Computed values

## Rb₂AcBiS₄ (P2/m, no. 10), under 6 GPa
GGA-PBEsol results
static dielectric constant κ: 19.2

## SrGeBr6 (Fm-3m)
r²SCAN results
remark: doubtful
static dielectric constant κ: 11.7

## 2H-zinc selenide, biaxially strained by -1.5% in the (101̄0) plane
GGA-PBEsol results
static dielectric constant κ: 9.8
lab value: unstrained ZnSe (F-43m): static permittivity = 9.1 (clamped)

## BeCdSe₂ (Pmn2₁, no. 31)
r2SCAN+D3(BJ)-ATM results
static dielectric constant κ: 9.3

## Sr₃Ca₃GeO₈ (C2/m, no. 12), biaxially strained by +1.5% in the (001) plane
GGA-PBEsol results
static dielectric constant κ: 18.5

## CsKPdH₂ (I4mm, no. 107)
r²SCAN results
static dielectric constant κ: 10.1

## tetragonal barium tungstate, biaxially strained by -1% in the (001) plane
r²SCAN results
static dielectric constant κ: 8.7
lab value: unstrained BaWO4 (I41/a): static permittivity = 8 (ceramic, microwave frequency)

## Ca₄H₆BrCl (C2/m, no. 12), biaxially strained by -0.75% in the (010) plane
GGA-PBEsol results
static dielectric constant κ: 13.6

## Be₂Zn₃SSe₄ (R3m, no. 160), under 6 GPa
r²SCAN results
static dielectric constant κ: 8.0

## scheelite-type lutetium arsenate, using the LuVO₄ cell parameters
r2SCAN+D3(BJ)-ATM results
static dielectric constant κ: 12.3

## AlNbO4 (F-43m), at 4 GPa
GGA-PBEsol results
static dielectric constant κ: 3.8
lab value: AlNbO4 (C2/m) at ambient pressure: static permittivity = 12 (ceramic, at microwave frequency)

## Ga₂Al₂NP₃ (C2, no. 5)
GGA-PBEsol results
remark: doubtful
static dielectric constant κ: 12.6